Computed values

Al substituting for Sc at the Σ5 (310)[001] symmetric tilt grain boundary in L12 Al3Sc, 0.95 solute atoms per nm² by r2SCAN + Landauer transport (remark: this method missed its lab check on pure metals' clean boundaries; may not be converged) -> ΔγGB (specific resistance change from the clean GB) -0.080 fΩ m², areal resistance 1.71 fΩ m², mean reflection coefficient for electrons 49.7 %, area-normalized Landauer conductance 0.2910 ×10¹⁵ S/m²
B interstitial at a (131) twin boundary in C54-phase TiSi2, solute coverage 2.74 nm⁻², axes a < b < c by PBEsol + Landauer transport (remark: the same calculation in r2SCAN missed its lab check on pure metals' clean boundaries; may not be converged) -> ΔγGB (specific resistance change from the clean GB) -0.14 fΩ m², areal resistance 1.78 fΩ m², mean reflection coefficient for electrons 52.5 %, area-normalized Landauer conductance 0.2958 ×10¹⁵ S/m²
Si at the symmetric tilt GB in hcp Ru with boundary plane (11-22) and tilt axis [1-100], substituted for Ru, areal solute concentration 1.06 atoms/nm² by PBEsol + Landauer transport (remark: the same calculation in r2SCAN missed its lab check on pure metals' clean boundaries; may not be converged) -> ΔγGB (specific resistance change from the clean GB) 0.089 fΩ m², areal resistance 0.483 fΩ m², mean reflection coefficient for electrons 44.7 %, area-normalized Landauer conductance 0.9251 ×10¹⁵ S/m²
sulfur at the Σ13 (431) symmetric tilt boundary about the [-111] axis in fcc copper, substituted for Cu, areal solute concentration 1.02 atoms/nm² by LAK + Landauer transport (remark: the same calculation in r2SCAN missed its lab check on pure metals' clean boundaries; may not be converged) -> ΔγGB (specific resistance change from the clean GB) 0.138 fΩ m², areal resistance 0.285 fΩ m², mean reflection coefficient for electrons 24.7 %, area-normalized Landauer conductance 0.8688 ×10¹⁵ S/m²
cobalt on the Al sublattice at the Σ3 (112)[1-10] symmetric tilt grain boundary in RuAl with the CsCl structure, boundary loaded with 1.15 solute atoms per nm² by PBEsol + Landauer transport (remark: the same calculation in r2SCAN missed its lab check on pure metals' clean boundaries; what a magnetic solute adds depends strongly on the functional; the functionals differ on the solute's moment; may not be converged) -> ΔγGB (specific resistance change from the clean GB) 0.176 fΩ m², areal resistance 0.798 fΩ m², mean reflection coefficient for electrons 52.1 %, area-normalized Landauer conductance 0.6533 ×10¹⁵ S/m²
Sn at the Σ13 (510)[001] symmetric tilt grain boundary in bcc Mo, substituting for Mo, 3.95 solute atoms per nm² by r2SCAN + Landauer transport (remark: this method missed its lab check on pure metals' clean boundaries; may not be converged) -> ΔγGB (specific resistance change from the clean GB) 0.394 fΩ m², areal resistance 0.982 fΩ m², mean reflection coefficient for electrons 54.8 %, area-normalized Landauer conductance 0.5582 ×10¹⁵ S/m²
C at an interstitial site of the asymmetric 104° (2 -3 5)/(-1 0 -1) grain boundary in NiSi with the MnP structure, ML-potential energy ranking 133 of 147 (1 = lowest energy), solute loading 0.79 atoms per nm² by r2SCAN + Landauer transport (remark: this method missed its lab check on pure metals' clean boundaries; may depend on the cell's size; may not be converged) -> ΔγGB (specific resistance change from the clean GB) 0.26 fΩ m², areal resistance 2.20 fΩ m², average electron reflection coefficient, incident from the (2 -3 5) grain 55.2 %, average electron reflection coefficient, incident from the (-1 0 -1) grain 58.5 %, area-normalized Landauer conductance 0.2587 ×10¹⁵ S/m²
interstitial C atom at the asymmetric Σ75 interface joining (3 -4 0) and (2 -11 10) faces of fcc Rh grains, 52.2° misorientation, ML-potential energy ranking 45 of 141 (1 = lowest energy), solute loading 0.92 atoms per nm² by PBEsol + Landauer transport (remark: the same calculation in r2SCAN missed its lab check on pure metals' clean boundaries) -> ΔγGB (specific resistance change from the clean GB) 0.018 fΩ m², areal resistance 0.441 fΩ m², average electron reflection coefficient, incident from the (3 -4 0) grain 50.8 %, average electron reflection coefficient, incident from the (2 -11 10) grain 50.2 %, area-normalized Landauer conductance 1.145 ×10¹⁵ S/m²
chlorine on the Al sublattice at the Σ3 (111)[1-10] symmetric tilt grain boundary in NiAl with the CsCl structure, boundary loaded with 1.76 solute atoms per nm² by PBEsol + Landauer transport (remark: the same calculation in r2SCAN missed its lab check on pure metals' clean boundaries; may not be converged) -> ΔγGB (specific resistance change from the clean GB) 0.43 fΩ m², areal resistance 1.11 fΩ m², mean reflection coefficient for electrons 54.6 %, area-normalized Landauer conductance 0.4921 ×10¹⁵ S/m²
fcc Ir Σ5 (210)[001] symmetric tilt grain boundary with Ru segregant, substituted for Ir, areal solute concentration 6.05 atoms/nm² by PBEsol + Landauer transport (remark: the same calculation in r2SCAN missed its lab check on pure metals' clean boundaries; the solute hardly binds there; the solute's site lies off the boundary plane; may not be converged) -> ΔγGB (specific resistance change from the clean GB) 0.119 fΩ m², areal resistance 0.567 fΩ m², mean reflection coefficient for electrons 53.9 %, area-normalized Landauer conductance 0.9512 ×10¹⁵ S/m²
C interstitial at the (-5 -3 4)/(-3 2 1) asymmetric GB (31°) of θ-CuAl2, ML-potential energy ranking 68 of 95 (1 = lowest energy), solute loading 0.91 atoms per nm² by PBEsol + Landauer transport (remark: the same calculation in r2SCAN missed its lab check on pure metals' clean boundaries; it moved off that site as it relaxed) -> ΔγGB (specific resistance change from the clean GB) 0.113 fΩ m², areal resistance 1.04 fΩ m², average electron reflection coefficient, incident from the (-5 -3 4) grain 51.3 %, average electron reflection coefficient, incident from the (-3 2 1) grain 49.8 %, area-normalized Landauer conductance 0.4842 ×10¹⁵ S/m²
Co at the Σ3 [1-10] symmetric tilt grain boundary with (111) boundary plane in bcc W, interstitial solute, areal density 2.87 nm⁻² by LAK + Landauer transport (remark: the same calculation in r2SCAN missed its lab check on pure metals' clean boundaries; may not be converged) -> ΔγGB (specific resistance change from the clean GB) -0.39 fΩ m², areal resistance 1.29 fΩ m², mean reflection coefficient for electrons 48.6 %, area-normalized Landauer conductance 0.3783 ×10¹⁵ S/m²
substitutional Mn on the Si site at the (112)[1-10] symmetric tilt grain boundary of C11b MoSi2, boundary loaded with 1.22 solute atoms per nm² by r2SCAN + Landauer transport (remark: this method missed its lab check on pure metals' clean boundaries; the functionals differ widely on the added resistance; what a magnetic solute adds depends strongly on the functional; the functionals differ on the solute's moment; may not be converged; sensitive to the cell, as the crystal has few channels) -> ΔγGB (specific resistance change from the clean GB) 10.6 fΩ m², areal resistance 25.5 fΩ m², mean reflection coefficient for electrons 76.8 %, area-normalized Landauer conductance 0.03014 ×10¹⁵ S/m²
Co substituting for Si at the asymmetric 61.9° grain boundary (1 -5 5)/(-7 -1 1) (Σ17) in fluorite CoSi2, lowest-energy configuration found, 7.93 antisites/nm² by PBEsol + Landauer transport (remark: the same calculation in r2SCAN missed its lab check on pure metals' clean boundaries; includes any change in the boundary's own structure; a lower structure may exist; without spin, though a magnetic state lies lower; may not be converged) -> ΔγGB (specific resistance change from the clean GB) 0.48 fΩ m²